First-principles data

[LAK on r²SCAN geometries] InGaZnO4 (R3m) with Nb on 4% of the Ga sites (4.9×10²⁰ cm⁻³), crystal with Ga and Zn in separate layers, periodic array of neutral dopants, at the undoped r2SCAN lattice, site symmetry m, no spin-orbit coupling (remark: the same calculation in HSE06 missed its lab check): electron conductivity effective mass = 0.426 mₑ, ħω_p = 1.78 eV
[HSE06 on r²SCAN geometries] substitutionally In-doped Zn2SnO4 (P4122) (12.5% of Zn sites, 3.1×10²¹ cm⁻³), periodic array of neutral dopants, site beside 4 O, at the undoped r2SCAN lattice, site symmetry 2, no spin-orbit coupling (remark: this method missed its lab check; another form is close in energy, and other methods may prefer it): electron conductivity effective mass = 0.534 mₑ, ħω_p = 2.82 eV
[LAK on r²SCAN geometries] InGaZnO4 (R3m) with Sn on 4% of the Zn sites (4.9×10²⁰ cm⁻³), crystal with Ga and Zn in separate layers, periodic array of neutral dopants, at the undoped r2SCAN lattice, no spin-orbit coupling (remark: the same calculation in HSE06 missed its lab check; the mass is rough, as the band is strongly mixed): electron conductivity effective mass = 0.364 mₑ, ħω_p = 1.93 eV
[r2SCAN] AlN (P63mc) with O on 6.25% of the N sites (3.0×10²¹ cm⁻³), periodic array of neutral dopants, at the undoped r2SCAN lattice, no spin-orbit coupling (remark: the same calculation in HSE06 missed its lab check; the sampled k-points may miss some valleys): electron conductivity effective mass = 0.559 mₑ, ħω_p = 2.72 eV
[r2SCAN] InSb (F-43m) with S on 6.25% of the Sb sites (9.0×10²⁰ cm⁻³), periodic array of neutral dopants, at the undoped r2SCAN+rVV10 lattice, no spin-orbit coupling (remark: the same calculation in HSE06 missed its lab check; the mass is rough, as the band is strongly mixed; the sampled k-points may miss some valleys): electron conductivity effective mass = 0.225 mₑ, ħω_p = 2.35 eV
[LAK on r²SCAN geometries] CdSe:Al (wurtzite, P63mc) with Al_Cd on 6.25% of the Cd sublattice, 1.1×10²¹ cm⁻³, periodic array of neutral dopants, at the undoped r2SCAN+rVV10 lattice, no spin-orbit coupling (remark: the same calculation in HSE06 missed its lab check): electron conductivity effective mass = 0.473 mₑ, ħω_p = 1.79 eV
[r2SCAN] Sb-doped Zn2SnO4 (P4122) with 3.12% of the Zn sites substituted (7.7×10²⁰ cm⁻³), periodic array of neutral dopants, site beside 4 O, at the undoped r2SCAN lattice, site symmetry 2, no spin-orbit coupling (remark: the same calculation in HSE06 missed its lab check): electron conductivity effective mass = 0.441 mₑ, ħω_p = 1.55 eV
[HSE06 on r²SCAN geometries] cubic BN (F-43m) with Ge/(Ge+B) = 6.25% (5.3×10²¹ cm⁻³), periodic array of neutral dopants, at the undoped r2SCAN lattice, no spin-orbit coupling (remark: this method missed its lab check): electron conductivity effective mass = 0.452 mₑ, ħω_p = 4.03 eV